Simulation summary

amorphous Ta2O5 with 4.7 OH per nm², reaction [C5H7O2]* + MoCl5 → Cl* + [C5H7O2]MoCl4* at a full inhibitor layer of acetylacetone (enol) (bound by Hacac + OH* → C5H7O2* + H2O; 3.1 per nm²), 1.27 nm² cell, gas at 10 Pa; transition-state theory on rev-vdW-DF2//r²SCAN+rVV10 (remark: not checked against measurements; a higher saddle may lie on the way; an unconfirmed saddle; one patch of a glass that a learned potential made; the slab has a lower form; with estimated vibrations); log10 of the rate constant of the reaction from the adsorbed state in s⁻¹ (400 °C): 2.2
methyl-functionalized amorphous SiO₂ (model of SiOCH) with 2.8 Si-CH₃/nm² and 1.4 OH/nm², reaction O-H* + SiH2I2 → O-SiHI2* + H2, 1.45 nm² slab cell, gas phase at 10 Pa; transition-state theory on rev-vdW-DF2//r²SCAN+rVV10 (remark: this method missed its lab check on sticking probabilities; one patch of a glass that a learned potential made; the slab may have a lower form; with estimated vibrations); log10 of the rate constant of the reaction from the adsorbed state in s⁻¹ (250 °C): -2.3
wurtzite CoO(0001) with 5.7 bridging OH per nm² (a model of cobalt's native oxide), reaction [C2H3O2]* + MoO2Cl2 → Cl* + [C2H3O2]MoO2Cl* at a full inhibitor layer of acetic acid (bound by AcOH + OH* → C2H3O2* + H2O; 5.7 per nm²), less one molecule per cell,, 1.40 nm² cell, gas at 10 Pa; transition-state theory on rev-vdW-DF2//r²SCAN+rVV10 (remark: not checked against measurements; from a constrained structure, not a true saddle; this method nearly closes the oxide's gap; with estimated vibrations); log10 of the rate constant of the reaction from the adsorbed state in s⁻¹ (400 °C): 1.6
amorphous HfO2 with 6.7 OH per nm², reaction O-[C3H9Si]* + HfCpCl3 → O-Hf(C5H5)Cl2* + [C3H9Si]Cl (HfCpCl3 = trichloro(cyclopentadienyl)hafnium) at a full inhibitor layer of (dimethylamino)trimethylsilane (bound by SiMe3(NMe2) + H* → SiC3H9* + C2H7N; 2.5 per nm²), less one molecule per cell,, 1.19 nm² cell, gas at 10 Pa; transition-state theory on ωB97M-V//r²SCAN+rVV10 (remark: not checked against measurements; one patch of a glass that a learned potential made; with estimated vibrations); log10 of the rate constant of the reaction from the adsorbed state in s⁻¹ (250 °C): -10.1
a-Al₂O₃ slab with 7.2 surface OH per nm², reaction GeH4 → GeH3* + H* (with the H going to the surface's O), 1.11 nm² slab cell, gas phase at 10 Pa; transition-state theory on HSE06-D3(BJ)//r²SCAN+rVV10 (remark: r2SCAN+rVV10 missed its lab check on sticking probabilities; includes a surface proton's move; one patch of a glass that a learned potential made; the slab has a lower form; with estimated vibrations); log10 of the rate constant of the reaction from the adsorbed state in s⁻¹ (250 °C): -1.7
clean W(110) surface, reaction Mo(NtBu)2(NMe2)2 → Mo(NtBu)(NMe2)2* + NtBu* (Mo(NtBu)2(NMe2)2 = bis(tert-butylimido)bis(dimethylamido)molybdenum) at a full inhibitor layer of ethanol (bound by EtOH → C2H5O* + ½ H2; 6.7 per nm²), less one molecule per cell,, 1.48 nm² slab cell, gas phase at 10 Pa; transition-state theory on rev-vdW-DF2//r²SCAN+rVV10 (remark: not checked against measurements; from a constrained structure, not a true saddle; its electronic state is in doubt; the reference layer relaxed to a lower form; with estimated vibrations); log10 of the rate constant of the reaction from the adsorbed state in s⁻¹ (250 °C): -49.0
amorphous Si₃N₄ film surface with NH₂ and NH site densities of 4.3 and 4.3 nm⁻², respectively, reaction Ru(C6H6)(chd) → Ru(C6H6)* + chd (Ru(C6H6)(chd) = (benzene)(1,3-cyclohexadiene)ruthenium) at a full inhibitor layer of acetylacetone (enol) (bound by Hacac + NH2* → C5H7O2* + NH3; 3.4 per nm²), less one molecule per cell,, 1.16 nm² slab cell, gas phase at 10 Pa; transition-state theory on rev-vdW-DF2//r²SCAN+rVV10 (remark: not checked against measurements; from a constrained structure, not a true saddle; its edge-sharing tetrahedra may be unusually reactive; one patch of a glass that a learned potential made; the slab has a lower form; the true top may be higher; with estimated vibrations); log10 of the rate constant of the reaction from the adsorbed state in s⁻¹ (250 °C): -20.7
clean Ru(0001) surface, reaction Si(nPr)Cl3 → SiC3H7* + Cl* + Cl* + Cl* (Si(nPr)Cl3 = trichloro(propyl)silane), 1.01 nm² slab cell, gas phase at 10 Pa; transition-state theory on rev-vdW-DF2//r²SCAN+rVV10 (remark: this method missed its lab check on sticking probabilities; with estimated vibrations); log10 of the rate constant of the reaction from the adsorbed state in s⁻¹ (250 °C): 7.1
clean Mo(110) surface, reaction RuCp2 → Ru(C5H5)* + C5H5* (RuCp2 = bis(cyclopentadienyl)ruthenium), 1.12 nm² slab cell, gas phase at 10 Pa; transition-state theory on optB88-vdW//r²SCAN+rVV10 (remark: r2SCAN+rVV10 missed its lab check on sticking probabilities; a higher saddle may lie on the way; crowded by its periodic images; the adsorbed molecule has a nearly broken bond; with estimated vibrations); log10 of the rate constant of the reaction from the adsorbed state in s⁻¹ (250 °C): 2.9
bare Cu(111), reaction [C2H5O]* + Hf(NEtMe)4 → NEtMe* + [C2H5O]Hf(NEtMe)3 (Hf(NEtMe)4 = tetrakis(ethylmethylamido)hafnium) at a full inhibitor layer of ethanol (bound by EtOH → C2H5O* + ½ H2; 4.7 per nm²), less one molecule per cell,, 1.48 nm² cell, gas at 10 Pa; transition-state theory on optB88-vdW//r²SCAN+rVV10 (remark: not checked against measurements; with estimated vibrations); log10 of the rate constant of the reaction from the adsorbed state in s⁻¹ (250 °C): 1.6
bare TiN(100), reaction MoO2Cl2 → MoO2Cl* + Cl* at a full inhibitor layer of butyltrihydroxysilane (bound by Si(nBu)(OH)3 → SiC4H11O3* + ½ H2; 5.6 per nm²), 1.78 nm² cell, gas at 10 Pa; transition-state theory on optB88-vdW//r²SCAN+rVV10 (remark: not checked against measurements; from a constrained structure, not a true saddle; its electronic state is in doubt; with estimated vibrations); log10 of the rate constant of the reaction from the adsorbed state in s⁻¹ (400 °C): -32.0
H-capped silicon (100)-(2×1) surface, one H on each atom of the dimers, reaction Si-H* + SiHCl3 → Si-SiHCl2* + HCl, 1.18 nm² slab cell, gas phase at 10 Pa; transition-state theory on rev-vdW-DF2//r²SCAN+rVV10 (remark: this method missed its lab check on sticking probabilities; with estimated vibrations); log10 of the rate constant of the reaction from the adsorbed state in s⁻¹ (250 °C): -4.3
amorphous WO3 with 4.1 OH per nm² (a model of tungsten's native oxide), reaction O-[C3H9Si]* + MoO2Cl2 → O-MoOCl2(O[C3H9Si])* at a full inhibitor layer of (dimethylamino)trimethylsilane (bound by SiMe3(NMe2) + H* → SiC3H9* + C2H7N; 2.7 per nm²), less one molecule per cell,, 1.46 nm² cell, gas at 10 Pa; transition-state theory on optB88-vdW//r²SCAN+rVV10 (remark: not checked against measurements; one patch of a glass that a learned potential made; with estimated vibrations); log10 of the rate constant of the reaction from the adsorbed state in s⁻¹ (400 °C): 0.5